Calculated properties

crystal optics for second-harmonic generation (r²SCAN's bands, shifted to HSE06's gap) gives LiBrO3·H2O [P1] (wavelength: 532) a birefringence Δn at 532 nm of 0.122 and a shortest phase-matching SHG output wavelength of 258 nm. crystal optics for second-harmonic generation (r²SCAN+rVV10's bands, shifted to HSE06's gap) gives PN2H [R3] (wavelength: 532) a birefringence Δn at 532 nm of 0.035 and a shortest phase-matching SHG output wavelength of 435 nm.